Q: What does r2SCAN meta-GGA give for monoclinic SnGe2C2Si7 (space group No. 8) (remark: doubtful: it includes the strain energy of another functional's geometry)?
A: The ΔHf is 0.27 eV per atom.

Q: What does DFT-LDA give for K3Ag3Sb2 (space group R-3m)?
A: The ΔHf is -0.33 eV per atom.

Task: estimate the r2SCAN+rVV10 result for rhombohedral Mo2CoNiSi2 (space group No. 160).
Answer: ΔHf -0.05 eV per atom

Q: What does DFT (PBEsol) give for orthorhombic Hf4Fe4Ir2Rh2Al3In (space group No. 42)?
A: The ΔHf is -0.65 eV per atom.

Q: What does r2SCAN meta-GGA give for PuTe2 (space group P4/nmm) (remark: doubtful: it includes the strain energy of another functional's geometry)?
A: The ΔHf is -1.24 eV per atom.

Q: What does MACE-MPA-0 (machine-learned potential) give for Cu4PtAg4 (space group I4/mmm)?
A: The ΔHf is 0.04 eV per atom.

Task: estimate the r2SCAN+D3(BJ)+SOC result for monoclinic Rh2As2TeSe (space group No. 4).
Answer: ΔHf -0.61 eV per atom

Task: estimate the DFT (PBEsol) result for hexagonal Zr2N2Te (space group No. 194).
Answer: ΔHf -1.54 eV per atom

Q: What does r2SCAN+SOC give for tetragonal La5Ga4Al (space group No. 123) (remark: doubtful: it includes the strain energy of another functional's geometry)?
A: The ΔHf is -0.58 eV per atom.

Task: estimate the vdW-DF-cx result for orthorhombic La4RuCuAu2 (space group No. 25) (remark: doubtful: it includes the strain energy of another functional's geometry).
Answer: ΔHf -0.44 eV per atom

Q: What does DFT (PBEsol) give for trigonal VMo2CrN4 (space group No. 156)?
A: The ΔHf is -0.81 eV per atom.

Q: What does MS-PBEl give for hexagonal YRhZn (space group No. 189) (remark: doubtful: it includes the strain energy of another functional's geometry)?
A: The ΔHf is -0.69 eV per atom.